{"compound": "PtNi3Si4", "space_group": "P21/m, No. 11", "system": "silicon-site tin (next to 6 Ni and 2 Si), 1 of 16 replaced", "method": "HSE06 hybrid DFT", "substitution energy E_sub [eV]": 0.93}
{"compound": "KNa2BiBr6", "space_group": "R3", "system": "Zn substituting for Na (site 2 of 2), 1 in 6", "method": "r2SCAN meta-GGA", "substitution energy E_sub [eV]": 3.54}
{"compound": "stannite Cu2ZnGeSe4", "space_group": "I-42m", "system": "Sb substituting for Se, 1 in 16", "method": "r2SCAN meta-GGA", "remark": "doubtful", "substitution energy E_sub [eV]": 1.38}
{"compound": "Ni5Cu3In4", "space_group": "P3m1, No. 156", "system": "indium-site cadmium (next to 3 Cu, 3 In and 8 Ni), 1 of 12 replaced", "method": "PET-OMat-S (machine-learned potential)", "substitution energy E_sub [eV]": 0.33}
{"compound": "RuAl6", "space_group": "Cmcm, No. 63", "system": "aluminum-site indium (site 3 of 3), 1 of 24 replaced", "method": "r2SCAN+rVV10", "substitution energy E_sub [eV]": 0.76}
{"compound": "SnSi5Ge6", "space_group": "P2", "system": "As substituting for Ge (next to 3 Si and 1 Sn), 1 in 12", "method": "DFT (PBEsol)", "remark": "doubtful", "substitution energy E_sub [eV]": 0.39}
{"compound": "ScTaGa", "space_group": "P4/nmm, No. 129", "system": "gallium-site silicon, 1 of 8 replaced", "method": "MS1", "remark": "doubtful: it includes the strain energy of another functional's geometry", "substitution energy E_sub [eV]": -0.40}
{"compound": "Mg8LaSb6", "space_group": "R-3, No. 148", "system": "antimony-site bismuth, 1 of 12 replaced", "method": "optB86b-vdW", "remark": "doubtful: it includes the strain energy of another functional's geometry", "substitution energy E_sub [eV]": 0.43}
{"compound": "ordered AlP0.2As0.2Sb0.6", "space_group": "R3m, No. 160", "system": "aluminum-site germanium (next to 3 P and 1 Sb), 1 of 20 replaced", "method": "SevenNet-l3i5 (machine-learned potential)", "substitution energy E_sub [eV]": 1.24}
{"compound": "Ti2Hf2MoC5", "space_group": "R-3m", "system": "V substituting for Hf, 1 in 8", "method": "HSE06 hybrid DFT", "remark": "doubtful: it includes the strain energy of another functional's geometry", "substitution energy E_sub [eV]": 1.29}
{"compound": "La3BiO6", "space_group": "R-3, No. 148", "system": "oxygen-site bromine (site 2 of 2), 1 of 24 replaced", "method": "DFT (PBEsol)", "substitution energy E_sub [eV]": 2.69}
{"compound": "HfNi4Al3", "space_group": "R-3m", "system": "Cd substituting for Al (8-fold site), 1 in 12", "method": "PET-MAD-S 1.6 (machine-learned potential)", "substitution energy E_sub [eV]": 1.69}
{"compound": "LaTi2O6", "space_group": "I-42m, No. 121", "system": "lanthanum-site strontium, 1 of 4 replaced", "method": "r2SCAN meta-GGA", "substitution energy E_sub [eV]": 3.52}
{"compound": "BaZrGeO5", "space_group": "C2/c, No. 15", "system": "germanium-site aluminum, 1 of 4 replaced", "method": "HSE06 hybrid DFT", "substitution energy E_sub [eV]": -0.86}
{"compound": "β-MoGe2", "space_group": "I4/mmm", "system": "Si substituting for Ge, 1 in 18", "method": "MACE-MPA-0 (machine-learned potential)", "substitution energy E_sub [eV]": -0.41}
{"compound": "SrIn2SnO6", "space_group": "R3, No. 146", "system": "strontium-site barium, 1 of 4 replaced", "method": "DFT (PBEsol)", "substitution energy E_sub [eV]": 0.55}
{"compound": "WCr4Ga", "space_group": "F-43m, No. 216", "system": "gallium-site cadmium, 1 of 4 replaced", "method": "DFT-LDA", "remark": "doubtful: it includes the strain energy of another functional's geometry", "substitution energy E_sub [eV]": 1.23}
{"compound": "Co3Pt2Pd2Ni", "space_group": "P-4m2, No. 115", "system": "palladium-site copper, 1 of 8 replaced", "method": "PET-OMat-S (machine-learned potential)", "substitution energy E_sub [eV]": 0.13}
{"compound": "Rb2Ag2ZrS2Se2", "space_group": "C2, No. 5", "system": "zirconium-site tantalum, 1 of 4 replaced", "method": "HSE06 hybrid DFT", "remark": "doubtful: it includes the strain energy of another functional's geometry", "substitution energy E_sub [eV]": 3.02}
{"compound": "MgPtAgGa", "space_group": "F-43m, No. 216", "system": "magnesium-site indium, 1 of 8 replaced", "method": "HSE06 hybrid DFT", "remark": "doubtful", "substitution energy E_sub [eV]": 0.88}
{"compound": "TiTaPtAl3", "space_group": "Amm2, No. 38", "system": "platinum-site gold, 1 of 6 replaced", "method": "r2SCAN+rVV10", "substitution energy E_sub [eV]": 0.97}
{"compound": "Li7TaO6", "space_group": "R3, No. 146", "system": "lithium-site zinc (site 2 of 3), 1 of 14 replaced", "method": "HSE06 hybrid DFT", "substitution energy E_sub [eV]": 4.04}
{"compound": "Zr4CN3", "space_group": "P-1, No. 2", "system": "carbon-site chlorine, 1 of 4 replaced", "method": "r2SCAN+rVV10", "remark": "doubtful: it includes the strain energy of another functional's geometry", "substitution energy E_sub [eV]": 1.88}
{"compound": "Sc3Rh4Zn", "space_group": "R-3m, No. 166", "system": "scandium-site lutetium (14-fold site), 1 of 12 replaced", "method": "DFT (PBEsol)", "substitution energy E_sub [eV]": 0.34}